Computed values

gaseous GeF2I2 (name: difluorodiiodogermane) was studied in r2SCAN-D4//ωB97X-D3(BJ) (remark: not checked against measurements), where its IE_ad equals 9.87 eV and its adiabatic electron affinity (AEA) equals 2.53 eV.